| Formula | Symmetry | Case | Functional | Computed E_g [eV] |
|---|---|---|---|---|
| monoclinic Al₃InAsSb₃(010) slab | Cm, no. 8 | 6.5 Å thick film | LDA | 0.22 |